First-principles data

La on Zr's site next to interstitial H in monoclinic ZrO2 (P21/c) (charge -1, spin 1/2, about C1 symmetry, nucleus: Zr with 7 O at 2.04 to 2.26 Å, 3.34 Å from the atom with the most spin) was studied in PBEsol on HSE06 geometries (remark: not checked against measurements; this charge is never the stable one), where its C_Q(⁹¹Zr) equals -24.9 MHz.